Computed values

compound & symmetry & functional & remark & result \\
\hline
ScAsS4 & I-4 & HSE06 & doubtful: it relaxed to a cell whose proportions differ from the given one's by over 8% & ΔE$_f$ -0.75 eV atom⁻¹ \\
Mn4Co3Pd & P4/mmm & r2SCAN & - & magnetic moment 2.16 Bohr magnetons per atom \\